DFT results

Calculations on BaPbBO3Br [P3] with Hartree-Fock yield a calculated smallest direct gap of 11.24 eV.

With DFT-PBEsol, we obtain for tetragonal Pt2CuAl [#139] a density of states within about 0.2 eV of the Fermi level of 0.246 states/eV per atom, a mean Fermi velocity of 9.449 10⁵ m/s, a shear modulus (Hill average) of 81.90 GPa, a Young's modulus (Hill average) of 218.7 GPa, an elastic constant C11 of 310.7 GPa and an elastic constant C12 of 170.9 GPa.

With DFT-HSE06, we obtain for MoAs2 [P63/mmc] (on the lattice of CrAs2) (remark: without LO-TO splitting) a highest zone-center phonon frequency of 461 cm-1.

With DFT-HSE06, we obtain for AlB2-type ZrB2 [#191] (+3% shear strain between [0001] and [1-100]) a density of states within about 0.2 eV of the Fermi level of 0.083 states/eV per atom, an energy relative to the unstrained cell of 7.885 meV/atom and a shear stress of 8.278 GPa.

With DFT-HSE06, we obtain for orthorhombic ZrIn3 [#69] a density of states within about 0.4 eV of the Fermi level of 0.305 states/eV per atom.

Calculations on TaNi5 [Cmmm] with DFT-r2SCAN yield a density of states within about 0.2 eV of the Fermi level of 0.795 states/eV per atom.

Calculations on rhombohedral PbZn3Te4 [#160] with PBE0-1/3 yield a calculated band gap of 2.23 eV.

With Stillinger-Weber (force field), we obtain for monoclinic Cd3ZnSe3Te [#8] a lowest optical phonon at the zone centre (negative if imaginary) of 65.54 cm⁻¹.

With PET-OMat-S (machine-learned potential), we obtain for orthorhombic GaAl2As3 [#44] (at 2 GPa) a mean lattice thermal conductivity at 300 K of 41.20 W/(m K) and a mean lattice thermal conductivity at 300 K with a single isotope of each element of 41.64 W/(m K).

With PET-OMat-S (machine-learned potential), we obtain for monoclinic AlB5P5As [#6] a bulk modulus of 125 GPa.

With DFT-PBEsol, we obtain for monoclinic In2Ga2Se3S [#6] (remark: doubtful: the gap is so narrow that the bands may be inverted) a mean electron effective mass of 0.32 m_e.

With DFT-HSE06, we obtain for tetragonal Be2PAt [#122] a calculated band gap of 2.14 eV.

Calculations on triclinic Sn3PbGe4Si4 [#1] with vdW-DF2 yield a density of states within about 0.4 eV of the Fermi level of 0.067 states/eV per atom.

With DFT-HSE06, we obtain for tetragonal ZrNb2N [#129] a formation energy of -0.90 eV/atom.

Calculations on tetragonal NdFeSi3 [#107] with DFT-PBEsol yield a calculated band gap of 0.00 eV.

Calculations on tetragonal Sr2AuAg [#123] with HISS yield a lowest optical phonon at the zone centre (negative if imaginary) of 52.25 cm⁻¹.